Calculations on gaseous Si(OH)2(OMe)2 (name: dihydroxydimethoxysilane) with binary-encounter-Bethe (BEB) theory on G0W0 levels//ωB97X-D3(BJ) (remark: not checked against measurements) yield an electron-impact TICS at 100 eV of 15.8 Å², an electron-impact TICS at 200 eV of 13.2 Å², an electron-impact TICS at 500 eV of 8.02 Å² and an electron-impact TICS at 1000 eV of 4.93 Å². With binary-encounter-Bethe (BEB) theory on G0W0 levels//ωB97X-D3(BJ), we obtain for gaseous ZrBr4 (name: zirconium tetrabromide) (remark: not checked against measurements) an electron-impact TICS at 100 eV of 19.5 Å², an electron-impact TICS at 200 eV of 14.6 Å², an electron-impact TICS at 500 eV of 8.22 Å² and an electron-impact TICS at 1000 eV of 4.89 Å². With binary-encounter-Bethe (BEB) theory on Hartree-Fock orbitals with an ωB97M-V threshold, we obtain for gaseous Fe(OAc)3 (name: tris(acetato)iron) (remark: not checked against measurements) an electron-impact TICS at 100 eV of 22.3 Å², an electron-impact TICS at 200 eV of 19.2 Å², an electron-impact TICS at 500 eV of 12.1 Å² and an electron-impact TICS at 1000 eV of 7.54 Å². Calculations on gaseous GaBr3(SMe2) (name: tribromo(dimethyl sulfide)gallium) with binary-encounter-Bethe (BEB) theory on G0W0 levels//ωB97X-D3(BJ) (remark: not checked against measurements) yield an electron-impact TICS at 100 eV of 24.0 Å², an electron-impact TICS at 200 eV of 18.5 Å², an electron-impact TICS at 500 eV of 10.7 Å² and an electron-impact TICS at 1000 eV of 6.51 Å².